First-principles data

Task: estimate the PBE+D3(BJ) result for a nanosheet of HfZrSe2Te2 in No. 6 (3 layers).
Answer: electronic DOS in a window of about ±0.2 eV centered on the Fermi energy 0.207 states/eV per atom

Task: estimate the PBEsol result for the (001) surface of AuAl in No. 62 (12.5 Å film).
Answer: electronic DOS in a window of about ±0.2 eV centered on the Fermi energy 0.326 states/eV per atom

Task: estimate the LDA result for TaMnIrAl in No. 216 (remark: doubtful).
Answer: electronic DOS in a window of about ±0.2 eV centered on the Fermi energy 0.040 states/eV per atom

Q: What does PW91 give for a (111) surface slab of Ir (about 11 Å thick, with Rh for the outermost Ir)?
A: The electronic DOS in a window of about ±0.2 eV centered on the Fermi energy is 1.327 states/eV per atom.

Task: estimate the PBE result for Heusler Co2MnSi.
Answer: electronic DOS in a window of about ±0.2 eV centered on the Fermi energy 0.295 states/eV per atom, average v_F 5.268 10⁵ m/s, spin polarization near the Fermi level 99.49 % and largest on-site spin moment 2.936 Bohr magnetons
In the lab, it shows an ordered moment of 3.6 μB (L21, for Mn).

Task: estimate the PBE result for a (010) surface slab of Pt2GeSi (about 12 Å thick (on the ordered crystal's own axes), with Pd for the outermost Ge).
Answer: electronic DOS in a window of about ±0.2 eV centered on the Fermi energy 0.329 states/eV per atom

Q: What does LDA give for the (001) surface of CoNiSi4 in No. 12 (6.4 Å film)?
A: The electronic DOS in a window of about ±0.2 eV centered on the Fermi energy is 0.418 states/eV per atom.

Task: estimate the r2SCAN result for the (111) surface of YTh3 in No. 221 (8.6 Å film).
Answer: electronic DOS in a window of about ±0.2 eV centered on the Fermi energy 1.431 states/eV per atom

Task: estimate the r2SCAN result for the (010) surface of Zr2TiNbN4 in No. 12 (7.9 Å film).
Answer: electronic DOS in a window of about ±0.2 eV centered on the Fermi energy 0.488 states/eV per atom

Task: estimate the r2SCAN result for C54 TiGe2 in Fddd.
Answer: electronic DOS in a window of about ±0.2 eV centered on the Fermi energy 0.326 states/eV per atom

Task: estimate the PBE+rVV10L result for the (110) surface of Mo in Im-3m (17.9 Å film).
Answer: electronic DOS in a window of about ±0.2 eV centered on the Fermi energy 0.780 states/eV per atom

Task: estimate the PBE result for BaNi2As2 in C2/m.
Answer: electronic DOS in a window of about ±0.2 eV centered on the Fermi energy 0.739 states/eV per atom